DFT results

crystal, system, method, shortest adsorbate-surface F(ads)···Cl(surf) contact (non-bonded) [angstrom], largest change in C–F bond distance upon adsorption [angstrom]
CF₄ + chlorinated monoclinic HfO₂(1̄11) system with 2.3 terminal and 6.9 bridging Cl per nm², associative (non-dissociative) adsorption at 0.76 nm⁻², r2SCAN+rVV10, 3.21, 0.006